First-principles data

SnMe4 adsorbed on hydroxylated α-Al2O3(0001), with 15.3 bridging OH per nm², molecular adsorption, coverage 0.73 nm⁻² by r2SCAN+rVV10 -> minimum nonbonded C(ads)···H(surf) distance 2.49 Å
C₂H₄ adsorbed on silicon (100)-(2×1) with one NH₂ and one H on every dimer, the NH₂ groups lined up on the same side of the row, molecular adsorption, coverage 0.85 nm⁻² by r2SCAN+rVV10 (remark: at best metastable, as a reacted form is lower in r2SCAN+rVV10) -> minimum nonbonded C(ads)···H(surf) distance 2.68 Å, largest change in d(C–H) from the free to the adsorbed molecule 0.003 Å, maximum change in C–C bond length upon adsorption 0.001 Å
PhEt adsorbed on α-cristobalite SiO2(101) with 4.9 single silanols per nm², coverage 0.61 per nm², intact by r2SCAN+rVV10 -> minimum nonbonded C(ads)···H(surf) distance 2.24 Å
CO on Si₀.₅Ge₀.₅(100) with Si–OH and Ge–H on every dimer, arranged on alternate sides of the row, molecular adsorption, coverage 0.82 nm⁻² by r2SCAN+rVV10 (remark: one random arrangement of the alloy; at best metastable, as a reacted form is lower in r2SCAN+rVV10) -> minimum nonbonded C(ads)···H(surf) distance 2.15 Å, largest change in d(C–O) from the free to the adsorbed molecule -0.002 Å
CO on GaN(0001), top Ga atoms three-quarters NH₂-terminated and one-quarter NH₃-terminated, molecular adsorption, coverage 0.95 nm⁻² by r2SCAN+rVV10 (remark: the slab has an unscreened polarization field) -> minimum nonbonded C(ads)···H(surf) distance 2.73 Å, largest change in d(C–O) from the free to the adsorbed molecule 0.001 Å
tricarbonyl(1,3-cyclohexadiene)ruthenium adsorbed on β-Si3N4(0001) with 6.0 F and 6.0 NH per nm², molecular adsorption, coverage 0.67 nm⁻² by r2SCAN+rVV10 -> minimum nonbonded C(ads)···H(surf) distance 2.53 Å, largest change in d(Ru–C) from the free to the adsorbed molecule 0.024 Å